Calculations on the (010) surface of TiMoCo in Ima2 (5.8 Å film) with GGA-PBEsol yield an average nearest-neighbor distance of 2.400 Å, a separation of the film's two opposite outermost atomic planes of 4.451 Å and a shortest nearest-neighbor distance of 2.315 Å.